With PBEsol, we obtain for orthorhombic Ti5Fe3 (Cmmm) a ΔH_f of -0.26 eV atom⁻¹. Calculations on orthorhombic PtPd2Al (Fmmm) (under uniaxial strain of +2% in the [100] direction, other dimensions fixed) with r2SCAN-L yield a computed E_g of 0.00 eV. Calculations on tetragonal Nb3Ge2 (P4/mbm) with LDA yield a DOS within ~0.2 eV of E_F of 0.632 states/eV per atom. With r²SCAN, we obtain for monoclinic Ca2CeAgS4 (P2/m) a computed E_g of 0.00 eV. With GW (G0W0 from r2SCAN), we obtain for tetragonal Mg2ZnSe2Te (I-4m2) (+3.38% shear deformation between [100] and [001]) a computed min. direct gap of 3.170 eV. With v2-sregTM, we obtain for hexagonal vanadium(II) selenide (VSe) (P63/mmc) (biaxially strained by -1.2% in the (10-10) plane) (remark: not the ground state) a magnetic moment per atom of 1.37 Bohr magnetons per atom. With HSE06, we obtain for orthorhombic Co3Ni3Ru2 (Pmmm) (remark: doubtful: it includes the strain energy of another functional's geometry) a ΔH_f of 0.02 eV atom⁻¹. With TPSS, we obtain for hexagonal Sc3Ga (P63/mmc) (remark: doubtful: it includes the strain energy of another functional's geometry) a ΔH_f of -0.34 eV atom⁻¹. Calculations on monoclinic tin(II) selenide (SnSe) (P21/m) (ε_[100] = -2%, uniaxial) with SOGGA yield a directional harmonic mean hole mass ⟨1/m_h*⟩⁻¹ of 0.085 m0. As measured, unstrained SnSe (orthorhombic, Pnma) has a hole mass of 0.15 m_e (density-of-states). Calculations on GaAl3Sb4 (P-43m) with LDA yield a directional harmonic mean hole mass ⟨1/m_h*⟩⁻¹ of 0.142 m0. With PET-OMat-S (machine-learned potential), we obtain for CuFe2CoNi (P4mm) an elastic constant C44 of 92.33 GPa, a Poisson's ratio ν_H in the Hill approximation of 0.338, a polycrystalline longitudinal sound velocity of 5.066 km/s, a S-wave velocity of the polycrystalline material of 2.505 km/s and a Debye temperature from elastic constants of 372.4 K. Calculations on trigonal Hf2Zr3N4 (P-3m1) with SevenNet-l3i5 (machine-learned potential) yield an elastic constant C44 of 91.96 GPa, a Poisson's ratio ν_H in the Hill approximation of 0.306, a polycrystalline longitudinal sound velocity of 6.059 km/s, a S-wave velocity of the polycrystalline material of 3.201 km/s and a Debye temperature from elastic constants of 448.8 K.